Simulation summary

Task: estimate the HSE06 result for the Pd<sub>Zn</sub> defect in ZnO (zinc oxide) (charge 0, spin 1, about Cs symmetry, nucleus: O with 3 Zn at 1.93 to 1.97 Å and 1 Pd at 2.13 Å, 2.13 Å from the atom with the most spin, mean of 2 alike).
Answer: isotropic ¹⁷O hyperfine coupling a -12.0 MHz, axial ¹⁷O hyperfine coupling b (A∥ = a + 2b) -6.52 MHz, quadrupole coupling eQVzz/h of ¹⁷O -0.82 MHz, field-gradient asymmetry η 0.85, net spin on the atom (in its Voronoi cell) 0.100 electrons and net s spin on the atom (in its PAW sphere) 0.004 electrons

Q: What does HSE06 give for the Ag<sub>Ti</sub> defect in rutile TiO<sub>2</sub> (P4<sub>2</sub>/mnm, No. 136) (charge 0, spin 1/2, about D2h symmetry, nucleus: O with 3 Ti at 1.95 to 1.97 Å, 4.54 Å from the atom with the most spin, mean of 2 alike) (remark: this charge is never the stable one)?
A: The isotropic ¹⁷O hyperfine coupling a is -5.03 MHz, the axial ¹⁷O hyperfine coupling b (A∥ = a + 2b) is -1.60 MHz, the quadrupole coupling eQVzz/h of ¹⁷O is 1.63 MHz, the field-gradient asymmetry η is 0.68, the net spin on the atom (in its Voronoi cell) is 0.010 electrons and the net s spin on the atom (in its PAW sphere) is 0.001 electrons.